First-principles data

At the transition-state theory on HSE06-D3(BJ)//r²SCAN+rVV10 level, the reaction O-H* + HfCl4 → O-HfCl3* + HCl at a full inhibitor layer of aniline (bound by aniline + OH* → C6H6N* + H2O; 4.5 per nm²) on a-Al2O3 (7.2 OH/nm²) (1.11 nm² slab cell, gas phase at 10 Pa) (remark: not checked against measurements; from a constrained structure, not a true saddle; one patch of a glass that a learned potential made; other bonds change too; the final products' energy is unknown; the slab has a lower form; with estimated vibrations) shows a log10 of the net turnover frequency in s⁻¹ at 150 °C, neglecting competing reactions of -55.0, a log10 of the net turnover frequency in s⁻¹ at 250 °C, neglecting competing reactions of -44.5 and a log10 of the net turnover frequency in s⁻¹ at 350 °C, neglecting competing reactions of -37.4.
At the transition-state theory on HSE06-D3(BJ)//r²SCAN+rVV10 level, the reaction O-H* + Ru(EtCp)(dmpd) → O-Ru(EtCp)* + Hdmpd (Ru(EtCp)(dmpd) = (2,4-dimethylpentadienyl)(ethylcyclopentadienyl)ruthenium) at a full inhibitor layer of bis(dimethylamino)dimethylsilane (bound by SiMe2(NMe2)2 + H* → SiC4H12N* + C2H7N; 2.1 per nm²) on a-SiO2 (4.1 OH/nm²) (1.45 nm² slab cell, gas phase at 10 Pa) (remark: not checked against measurements; one patch of a glass that a learned potential made; the slab has a lower form; with estimated vibrations) shows a log10 of the net turnover frequency in s⁻¹ at 150 °C, neglecting competing reactions of -14.5, a log10 of the net turnover frequency in s⁻¹ at 250 °C, neglecting competing reactions of -10.7 and a log10 of the net turnover frequency in s⁻¹ at 350 °C, neglecting competing reactions of -8.2.
According to transition-state theory on optB88-vdW//r²SCAN+rVV10, the reaction [C4H10O3P]H* + MoO2Cl2 → [C4H10O3P]MoOCl2(OH)* at a full inhibitor layer of butylphosphonic acid (bound by BuPO3H2 → PC4H10O3* + ½ H2; 5.4 per nm²) on W (110), bare (1.48 nm² slab cell, gas phase at 10 Pa) (remark: not checked against measurements; the adsorbed precursor is ionized, so this holds only at about one per cell; the product can fall back, so it assumes a further step that takes 1 s; with estimated vibrations) has a log10 of the net turnover frequency in s⁻¹ at 250 °C, neglecting competing reactions of -10.1, a log10 of the net turnover frequency in s⁻¹ at 400 °C, neglecting competing reactions of -11.0 and a log10 of the net turnover frequency in s⁻¹ at 550 °C, neglecting competing reactions of -11.5.
At the transition-state theory on rev-vdW-DF2//r²SCAN+rVV10 level, the reaction [C11H19O2]* + RuO4 → [C11H19O2]O2RuO2* at a full inhibitor layer of 2,2,6,6-tetramethyl-3,5-heptanedione (enol) (bound by Hthd + NH2* → C11H19O2* + NH3; 1.7 per nm²) on amorphous Si3N4 film surface with NH2 and NH site densities of 4.3 and 4.3 nm⁻², respectively (1.16 nm² slab cell, gas phase at 10 Pa) (remark: not checked against measurements; its edge-sharing tetrahedra may be unusually reactive; its electronic state is in doubt; one patch of a glass that a learned potential made; the product can fall back, so it assumes a further step that takes 1 s; the slab has a lower form; with estimated vibrations) shows a log10 of the net turnover frequency in s⁻¹ at 150 °C, neglecting competing reactions of -9.5, a log10 of the net turnover frequency in s⁻¹ at 250 °C, neglecting competing reactions of -10.2 and a log10 of the net turnover frequency in s⁻¹ at 350 °C, neglecting competing reactions of -10.7.
At the transition-state theory on rev-vdW-DF2//r²SCAN+rVV10 level, the reaction C4H10N* + H2O → BuNH2 + OH* at a full inhibitor layer of butylamine (bound by BuNH2 → C4H10N* + ½ H2; 2.5 per nm²) on bare Ru(0001) (1.57 nm² cell, gas at 10 Pa) (remark: r2SCAN+rVV10 missed its lab check on layers' densities and losses; a higher saddle may lie on the way; the loss may only thin the layer) shows a log10 of the net turnover frequency in s⁻¹ at 150 °C, neglecting competing reactions of -2.0, a log10 of the net turnover frequency in s⁻¹ at 250 °C, neglecting competing reactions of -1.5, a log10 of the net turnover frequency in s⁻¹ at 350 °C, neglecting competing reactions of -1.1 and a log10 of the net turnover frequency in s⁻¹ at 450 °C, neglecting competing reactions of -0.8.
At the transition-state theory on r²SCAN+rVV10 level, the reaction MoCl5 → MoCl4* + Cl* at a full inhibitor layer of acetic acid (bound by AcOH → C2H3O* + O* + ½ H2; 3.9 per nm²) on bare Mo(110) (1.54 nm² cell, gas at 10 Pa) (remark: not checked against measurements; from a constrained structure, not a true saddle; with estimated vibrations) shows a log10 of the net turnover frequency in s⁻¹ at 250 °C, neglecting competing reactions of 4.1, a log10 of the net turnover frequency in s⁻¹ at 400 °C, neglecting competing reactions of 4.1 and a log10 of the net turnover frequency in s⁻¹ at 550 °C, neglecting competing reactions of 4.0.
According to transition-state theory on r²SCAN+rVV10, the reaction [C2H3O2]* + Mo(C6H6)2 → [C2H3O2]Mo(C6H6)* + C6H6 at a full inhibitor layer of acetic acid (bound by AcOH → C2H3O2* + ½ H2; 5.6 per nm²), less one molecule per cell, on clean (100)-oriented TiN surface (1.78 nm² slab cell, gas phase at 10 Pa) (remark: not checked against measurements; a structure isn't fully relaxed; from a constrained structure, not a true saddle; its electronic state is in doubt; with estimated vibrations) has a log10 of the net turnover frequency in s⁻¹ at 150 °C, neglecting competing reactions of -30.8, a log10 of the net turnover frequency in s⁻¹ at 250 °C, neglecting competing reactions of -24.8 and a log10 of the net turnover frequency in s⁻¹ at 350 °C, neglecting competing reactions of -20.8.
According to transition-state theory on ωB97M-V//r²SCAN+rVV10, the reaction O-[C5H13O2Si]* + Ru(EtCp)2 → O-Ru(EtCp)* + [C5H13O2Si]EtCp* (Ru(EtCp)2 = bis(ethylcyclopentadienyl)ruthenium) at a full inhibitor layer of trimethoxy(propyl)silane (bound by Si(nPr)(OMe)3 + H* → SiC5H13O2* + CH4O; 2.5 per nm²), less one molecule per cell, on a-HfO2 (6.7 OH/nm²) (1.19 nm² slab cell, gas phase at 10 Pa) (remark: not checked against measurements; from a constrained structure, not a true saddle; one patch of a glass that a learned potential made; the final products' energy is unknown; with estimated vibrations) has a log10 of the net turnover frequency in s⁻¹ at 150 °C, neglecting competing reactions of -61.3, a log10 of the net turnover frequency in s⁻¹ at 250 °C, neglecting competing reactions of -49.9 and a log10 of the net turnover frequency in s⁻¹ at 350 °C, neglecting competing reactions of -42.2.
At the transition-state theory on HSE06-D3(BJ)//r²SCAN+rVV10 level, the reaction C4H9S* → C4H8 + S* + H* at a full inhibitor layer of butanethiol (bound by BuSH + OH* → C4H9S* + H2O; 3.1 per nm²) on a-Ta2O5 (4.7 OH/nm²) (slab cell with a surface area of 1.27 nm²) (remark: r2SCAN+rVV10 missed its lab check on layers' densities and losses; one patch of a glass that a learned potential made; the slab has a lower form) shows a log10 of the net turnover frequency in s⁻¹ at 150 °C, neglecting competing reactions of -10.1, a log10 of the net turnover frequency in s⁻¹ at 250 °C, neglecting competing reactions of -5.6, a log10 of the net turnover frequency in s⁻¹ at 350 °C, neglecting competing reactions of -2.6 and a log10 of the net turnover frequency in s⁻¹ at 450 °C, neglecting competing reactions of -0.4.
At the transition-state theory on rev-vdW-DF2//r²SCAN+rVV10 level, the reaction [C6H6N]* + TaCl5 → Cl* + [C6H6N]TaCl4 at a full inhibitor layer of aniline (bound by aniline → C6H6N* + ½ H2; 5.4 per nm²), less one molecule per cell, on Cu (111), bare (1.48 nm² slab cell, gas phase at 10 Pa) (remark: not checked against measurements; a higher saddle may lie on the way; a lower path may exist; an unconfirmed saddle; with estimated vibrations) shows a log10 of the net turnover frequency in s⁻¹ at 250 °C, neglecting competing reactions of -20.5, a log10 of the net turnover frequency in s⁻¹ at 400 °C, neglecting competing reactions of -16.0 and a log10 of the net turnover frequency in s⁻¹ at 550 °C, neglecting competing reactions of -13.1.